Simulation summary

Task: estimate the r2SCAN+rVV10 result for AsO4P (P21/m, No. 11).
Answer: theoretical monolayer bandgap Eg 5.45 eV and theoretical lowest single-layer direct bandgap 5.64 eV

Q: What does r²SCAN give for the (10-11) surface of TiMn2 (P63/mmc) (ending in half a plane of Mn over TiMn)?
A: The specific surface energy is 2.44 J m-2.

Task: estimate the HSE06 result for C on O's site in bixbyite In2O3 (Ia-3).
Answer: metastable triple donor level (+2/+3) above Ev 1.51 eV and metastable triple donor level (+2/+3) below Ec 1.10 eV

Task: estimate the r2SCAN+rVV10 with HSE06 band edges result for a F dopant on a Se site (F(Se)) in ordered Cd0.25Zn0.75Se (Amm2, No. 38) (site 2b at 0.5 0 0.86).
Answer: emission FWHM at room temperature for hole capture in charge state -1 0.38 eV

Task: estimate the r2SCAN with HSE06 band edges result for an Al dopant on a Zn site (Al(Zn)) in N3YZn3 (P63/mmc, No. 194) (site 2c at 1/3 2/3 0.25, in equilibrium with the phases into which the crystal would decompose).
Answer: E_f(q = +1, EF = E_VBM) -0.53 eV and E_f(q = 0, EF = E_VBM) 1.30 eV

Task: estimate the r2SCAN+U result for the (10-1) surface of Ca2MnAl2Si3O12(OH) (P21/m) (ending in half a plane of Al over O, from the bulk band edges).
Answer: CBM depth below vacuum 4.22 eV

Task: estimate the r2SCAN with HSE06 band edges result for Pb on Ti's site in pre-perovskite PbTiO3 (I4/m) (in the growth that favours it most) (remark: further charges may be stable).
Answer: ΔHf (EF = E_VBM + Eg/2) 1.23 eV

Task: estimate the r²SCAN result for the orthorhombic B4Fe (010) surface (terminated by half a layer of B, with B and B beneath).
Answer: work function Φ 6.03 eV

Q: What does r²SCAN give for the Ba2Mg12Sn7 (11-20) surface (P-3, No. 147) (Mg-terminated, with Sn beneath)?
A: The work function Φ is 3.54 eV.

Q: What does r2SCAN+rVV10 with HSE06 band edges give for a Ni dopant on a Pd site (Ni(Pd)) in GePdS2Se (C2/m, No. 12)?
A: The zero-phonon energy for electron capture at a centre of charge +1 is 1.89 eV, the lattice reorganization energy λ (e⁻ capture, initial q = +1) is 0.18 eV, the mean phonon energy of the q → q − 1 electron-capture transition with q = +1 is 19 meV, the S (Huang–Rhys, lower bound) for e⁻ capture at q = +1 is 9.3, the classical electron capture barrier for charge state +1 is 4.05 eV and the emission maximum assuming radiative electron capture by a center of charge +1 is 1.71 eV.

Task: estimate the HSE06 result for W migration by the interstitial mechanism in ZnSe (zinc-blende, charge +3, unpaired electrons: 3) (remark: this method missed its lab check).
Answer: activation energy for 3D migration 1.56 eV

Q: What does HSE06 give for a native O interstitial (O(i)) in Bi2Mg4O9 (P-3c1, No. 165)?
A: The double donor level (+1/+2) above Ev is 0.24 eV, the double donor level (+1/+2) below Ec is 2.60 eV, the donor level (0/+1) above Ev is 1.21 eV and the donor level (0/+1) below Ec is 1.64 eV.